Compound	System	Theory	Remark	Segregation energy from a substitutional site in bulk Rh (negative if bound) (most stable site) [eV]
Ag at the Σ11 (113)[1-10] symmetric tilt grain boundary of fcc Rh	solute coverage of one atom per 0.84 nm²	GGA-PBEsol	the same calculation in r2SCAN missed its lab check	-0.35